Calculated properties

| Crystal | Method | Ti-I distance in the transition state (breaking bond) [Å] | Magnitude of the transition state's imaginary frequency (rigid slab) [cm-1] | Net Bader charge on the adsorbate in the transition state [e] | Zero-point correction to the forward barrier [eV] |
|---|---|---|---|---|---|
| TiI3* → TiI2* + I* on the Al-terminated Al3Ti(110) surface | rev-vdW-DF2 | 4.68 | 17 | -0.91 | 0.00 |
| the reaction TiI3* → TiI2* + I* on Si-terminated C49-TiSi2(021) (axes a < c < b) | rev-vdW-DF2 | 3.08 | 36 | -0.05 | -0.01 |
| surface reaction TiI3* → TiI2* + I* on the Al-terminated γ-TiAl(110) surface | rev-vdW-DF2 | 4.63 | 14 | -0.96 | 0.00 |